Computed values

At the TM level, TiTaNiGa<sub>5</sub> (space group P4/mmm, No. 123) shows an electronic DOS in a window of about ±0.2 eV centered on the Fermi energy of 0.630 states/eV per atom, a spin polarization near the Fermi level of -0.59 % and a maximum local spin moment of 0.512 μ_B. According to r²SCAN, Mg2AgAu3Hg10 (space group Cm) (on the lattice of Mg2AgAu3Zn10) has a computed E<sub>gap</sub> of 0.00 eV. According to r2SCAN+D3(BJ), WNb2S6 (space group P-6m2) (at 2 GPa) has a ΔV/V<sub>0</sub> of -3.942 %. At the r²SCAN level, Sr<sub>3</sub>Fe<sub>2</sub>O<sub>4</sub>F<sub>2</sub> (space group I4/mmm, No. 139) shows an electronic DOS in a window of about ±0.4 eV centered on the Fermi energy of 0.273 states/eV per atom, a spin polarization near the Fermi level of -71.56 %, a G<sub>Hill</sub> of 40.51 GPa, a polycrystalline Young's modulus (Hill) of 107.0 GPa, a single-crystal elastic constant C11 of 184.2 GPa and a single-crystal elastic constant C12 of 84.03 GPa. According to r²SCAN, strontium molybdate(IV) (space group Imma, No. 74) (uniaxially strained by +1.5% along [001]) has a V/N of 12.6 Å^3/atom. According to r²SCAN, Zr<sub>4</sub>CN (space group Cmmm, No. 65) has a V/N of 16.7 Å^3/atom. At the rVV10 level, IrSi4O10 (space group P4/ncc) (on the lattice of CoSi4O10) shows a magnetic moment of 0.20 Bohr magnetons per atom. At the MACE-MPA-0 (machine-learned potential) level, HfSn3S6Se2 (space group P3m1) (remark: doubtful: it includes the strain energy of another functional's geometry) shows a formation energy from the elements of -0.66 eV/atom. At the revPBE0 level, SrAu<sub>2</sub>GeS<sub>4</sub> (space group I222, No. 23) shows a median optical transition energy E<sub>med</sub> of 6.714 eV. At the r²SCAN level, Al6As3Sb2Bi (space group C2/m) shows a theoretical density of 5.487 g/cm3, a mean distance to the closest neighbouring atom of 2.685 Å, a cell length a of 17.30 Å, a unit-cell parameter b of 3.823 Å, a unit-cell edge length c of 8.024 Å and a β (conventional cell) of 106.9 °. At the GGA-PBEsol level, Ca5Mn5O13 (space group P4/m) (remark: not the ground state) shows a magnetic moment of 0.82 Bohr magnetons per atom. According to EAM (force field), Co<sub>3</sub>Cu<sub>5</sub> (space group P4/mmm, No. 123) (remark: without LO-TO splitting) has a highest Γ-point phonon frequency of 295 cm⁻¹. At the GFN1-xTB (tight binding) level, Ti<sub>4</sub>InCN<sub>2</sub> (space group P-6m2, No. 187) shows a single-crystal elastic constant C44 of 123.3 GPa, a ν<sub>H</sub> of 0.264, an isotropic aggregate V<sub>P</sub> of 7.770 km/s, a polycrystalline transverse sound velocity of 4.399 km/s and a Debye temperature from elastic constants of 672.2 K. According to r²SCAN, Cu<sub>3</sub>I<sub>2</sub>ClBr<sub>6</sub> (space group C2/m, No. 12) has an average Cu-site bond length (6 nearest neighbors) of 2.727 Å. According to SOGGA, VRe (space group R-3m, No. 166) has a formation energy from the elements of 0.06 eV/atom. At the vdW-DF-C09 level, Li<sub>2</sub>Ba<sub>2</sub>AsBi (space group Amm2, No. 38) (remark: doubtful: it includes the strain energy of another functional's geometry) shows a formation energy from the elements of -1.01 eV/atom. At the PET-OMat-S (machine-learned potential) level, SrMgGe<sub>4</sub> (space group P6/mmm, No. 191) shows a lowest optical phonon frequency at Γ (imaginary shown as negative) of 28.65 cm⁻¹. At the vdW-DF2 level, Pt<sub>3</sub>Se<sub>4</sub>Te<sub>2</sub> (space group Cm, No. 8) (at a pressure of 4.5 GPa) shows an electronic DOS in a window of about ±0.2 eV centered on the Fermi energy of 0.329 states/eV per atom. At the PET-OMAD-S (machine-learned potential) level, Ta<sub>2</sub>WN<sub>3</sub> (space group P3, No. 143) (-4.5% (0001) biaxial strain) shows a V/N of 10.3 Å^3/atom. According to HSE, La4Zn4SiGe3 (space group C2) has an electronic DOS in a window of about ±0.4 eV centered on the Fermi energy of 0.407 states/eV per atom. At the LDA level, Mg<sub>4</sub>ZnHgAs<sub>4</sub> (space group P3m1, No. 156) (-4.5% axial strain along [0001] at fixed cross-section) shows a median optical transition energy E<sub>med</sub> of 3.067 eV, a ΔE vs. the undeformed cell of 14.99 meV per atom and a uniaxial stress (+ tensile, − compressive) of -5.455 GPa. At the GGA-PBEsol level, ZrTiPd<sub>2</sub>Cu<sub>2</sub>Al<sub>2</sub> (space group P-4m2, No. 115) (uniaxially strained by +0.75% along [001]) shows an electronic DOS in a window of about ±0.2 eV centered on the Fermi energy of 0.462 states/eV per atom, a ΔE vs. the undeformed cell of 0.187 meV per atom and a uniaxial stress (+ tensile, − compressive) of 0.529 GPa. At the LDA level, Sc3Sb2Te (space group P-3m1) shows a V/N of 23.8 Å^3/atom. According to GGA-PBEsol, Be<sub>5</sub>STe<sub>4</sub> (space group Imm2, No. 44) has a conduction-band effective mass of 0.37 m_0.